DFT results

r²SCAN gives SnPtO4 [Cmmm] (-0.75% biaxial strain in the (100) plane) a calculated minimum direct band gap of 0.193 eV. revTPSS predicts that Li2SiWO6 [R-3] (R-3 order with 100% unlike pairs) has an electron effective mass m* of 1.18 m0. HSE gives Pd5Cu4 [I4/mmm] a mean density of states in a window of roughly ±0.2 eV centred on EF of 0.330 states/eV per atom. DFT-LDA gives AlGa3S4I4 [Cm] a ΔHf of -0.87 eV/atom. MACE-MPA-0 (machine-learned potential) gives TiCuNi3Al [Amm2] (remark: without LO-TO splitting) a highest optical phonon frequency at Γ of 328 cm-1. PET-MAD-S 1.6 (machine-learned potential) predicts that AgGa2S3Br [Cm] has a Hill shear modulus of 16.77 GPa, a Young's modulus (Voigt–Reuss–Hill average) of 43.43 GPa, a Hill-averaged Poisson ratio of 0.295, a polycrystalline longitudinal sound velocity of 3.706 km/s, a S-wave velocity of the polycrystalline material of 1.998 km/s and a θD^el of 230.5 K. DFT-LDA gives Pb3Cd2S5 [I4/mmm] (-1.5% biaxial strain in the (100) plane) a hole effective mass mh* harmonically averaged over directions of 0.238 m0. HSE predicts that Ga5Te6 [C2/m] has a lowest zone-centre optic mode frequency (negative when imaginary) of 45.33 cm-1. PET-MAD-S 1.6+D3(BJ) (machine-learned potential) predicts that Rb2MgIBr3 [Immm] (at 1.5 GPa) has an atomic volume of 34.3 Å^3/atom. r²SCAN gives GeSi4C5 [Cm] (remark: doubtful) an electron effective mass m* of 0.29 m0. PET-MAD-S 1.6 (machine-learned potential) gives Al2TaNbO8 [Pnc2] (at 12 GPa) an atomic volume of 9.6 Å^3/atom. r²SCAN predicts that Hg4ZnSeTe4 [I-4m2] (+2% biaxial strain in the (001) plane) has a strain-induced change in total energy of 3.239 meV/atom and an average in-plane stress (tensile positive) of 0.775 GPa. r²SCAN gives Ba3In2O6 [I4/mmm] (-2.4% biaxial strain in the (001) plane, other dimensions held) a nearest-neighbor distance averaged over all atoms of 2.232 angstrom, a shortest O nearest-neighbour distance of 2.087 angstrom and a largest O–ligand distance in the first coordination shell of 2.095 angstrom. MS2 predicts that Ge2TiTe4 [C2/m] (remark: doubtful: the average over energy may be far from the value at the Fermi level itself, and can even change the other way) has a mean density of states in a window of roughly ±0.2 eV centred on EF of 0.239 states/eV per atom. r2SCAN+D3(BJ) predicts that Mg2SnSiN4 [I-4] has a mean clamped-ion dielectric constant of 4.807, a directionally averaged long-wavelength refractive index of 2.192 and a signed birefringence (nε − nω) of 0.083. GGA-PBEsol gives Ti3VC2P2 [P-3m1] (+3.6% uniaxial strain along [0001], other dimensions held) a calculated band gap Eg of 0.00 eV. LAK predicts that CaYSe2 [R-3m] (+4.5% biaxial strain in the (0001) plane) has an atomic volume of 26.8 Å^3/atom. GGA-PBEsol predicts that Co2AgAl3 [P3m1] (on the lattice of Co2CuAl3) has a mean density of states in a window of roughly ±0.2 eV centred on EF of 0.656 states/eV per atom, a spin polarization P close to the Fermi level of -41.61 %, a largest atomic spin magnetic moment of 1.687 μ_B, a MAE (positive for easy axis) of 0.046 meV/atom, a volumetric magnetocrystalline anisotropy Kmc (positive for easy axis, negative for easy plane) of 0.565 MJ/m³ and a μ_orb of the most magnetic element of 0.081 μ_B. PET-OMat-S (machine-learned potential) predicts that FeIr9Cu2 [P4/mmm] has a bulk elastic modulus of 273 GPa. PET-OMat-S (machine-learned potential) predicts that Ni2AuZn [P4/mmm] (at 2.5 GPa) has an atomic volume of 13.0 Å^3/atom. HSE gives RbMgBiCl6 [P312] a photon energy at which the absorption coefficient reaches 10 μm⁻¹ of 5.117 eV, a reflectance (589 nm) of 7.652 %, a refractive index n (λ = 589 nm) of 1.765, a k (589 nm) of 0.000, a refractive index n (λ = 193 nm) of 2.226 and a k (193 nm) of 0.678. HSE predicts that Fe7Sn [I4/mmm] (remark: doubtful: it includes the strain energy of another functional's geometry) has a ΔHf of 0.08 eV/atom. v2-sregTM gives manganese distannide (MnSn2) [I4/mcm] (+2.4% uniaxial strain along [001]) a mean density of states in a window of roughly ±0.2 eV centred on EF of 0.512 states/eV per atom, a spin polarization P close to the Fermi level of -25.32 % and a largest atomic spin magnetic moment of 2.430 μ_B. Experiment gives unstrained MnSn2 (tetragonal, I4/mcm) an ordered moment of 2.33 μB (for Mn, 4.2 K). MACE-MPA-0+D3(BJ) (machine-learned potential) gives CaLu2O4 [Fd-3m] (remark: without LO-TO splitting) a highest optical phonon frequency at Γ of 581 cm-1.